compound, space group, system, method, remark, result
the reaction Ti(N(CH3)2)2Cl2* + SiCl3* → Ti(N(CH3)2)2Cl* + SiCl4* on Si-terminated C54-TiSi2(111), -, -, rev-vdW-DF2, this method missed its lab check; further bonds break past the saddle, E_a relative to separately adsorbed reactants 1.58 eV
TiAl, P4/mmm, "B trapped at a vacancy of Al, B next to 8 Ti and 4 Al, including the vacancy's formation, B taken from B2H6 with release of H2, removed Al referred to the pure element", DFT (r2SCAN), "not checked against measurements; run without spin, though r2SCAN would give the crystal moments", solution energy E_sol excluding zero-point energy 1.91 eV; dissolution energy including zero-point vibrational energy 1.50 eV
the gas-phase dissociative electron attachment e⁻ + WO2Cl2 → WOCl2 + O⁻, -, -, B2GP-PLYP-D3(BJ)//ωB97X-D3(BJ), not checked against measurements; a ground state's spin is unsure, minimum energy thermochemically required for the reaction at 0 K 5.95 eV
zinc blende aluminum monophosphide, -, Mo interstitial defect (Mo(i)), DD-RSH-CAM, a lower state may be missing; less sure for a partly filled d or f shell; a charge may not be stable; this method missed its lab check, transition level ε(+3/+2) measured from the VBM 0.15 eV; transition level ε(+3/+2) measured down from the CBM 2.34 eV
amorphous InGaZnO4, -, "O atom (bonded to 1 In and 3 Zn; 2.57 Å from the defect) at an O vacancy holding two H (charge 0; as two H on metals; the missing O was bonded to 2 In, 1 Ga and 1 Zn; nearest metals Ga at 2.1 Å, In at 2.2 Å, Zn at 2.3 Å, In at 2.5 Å and Zn at 3.2 Å)", LAK on r2SCAN geometries, such values missed their lab check; a learned potential made the glass, ¹⁷O QCC (C_Q) -2.57 MHz
Sc5Sn3, No. 193, at the r2SCAN equilibrium geometry, r2SCAN+SOC, -, ballistic conductance per unit area across the (0001) plane 0.217 ×10¹⁵ S/m²; ballistic conductance per unit area across the (10-10) plane 0.189 ×10¹⁵ S/m²; ballistic conductance per unit area across the (11-20) plane 0.188 ×10¹⁵ S/m²; ballistic conductance per unit area across the (10-11) plane 0.209 ×10¹⁵ S/m²
SiH3Cl adsorbed on Si-terminated NiSi2(111) precovered with 2.6 dmap per nm², -, "1.54 nm² cell, dmap: 1-dimethylamino-2-propoxide", r2SCAN+rVV10//rev-vdW-DF2, the same calculation in rev-vdW-DF2 missed its lab check on clean surfaces; an adsorbed state may be short-lived; the clean surface's cell may differ in width, shift in adsorption energy vs. the clean surface (positive if weaker) -0.26 eV
"(10-10)-cut slab of B4 (wurtzite, P63mc) ZnO with 6 cationic layers and vacuum on both sides", -, 2 adsorbed HCl per face in a 2×1 cell (34 Å²), PBEsol on r2SCAN+rVV10 geometries, not checked against measurements; sensitive to the arrangement of H, absolute value of the vacuum-level discontinuity across the film 0.00 eV